{"formula": "monoclinic HfO2", "case": "nitrogen substitutional on oxygen, on the O site with 3 Hf neighbours at a mean 2.08 Å, net spin 1 μB at charge +4 and 0 μB at charge +3, in a metastable form at charge +4", "xc": "r2SCAN", "remark": "it has rearranged away from the named sites; one charge is never the lowest (negative U); such barriers missed their lab check, and real ones can be far lower", "classical capture barrier from the configuration-coordinate curves (electron capture at charge +4) [eV]": 2.04}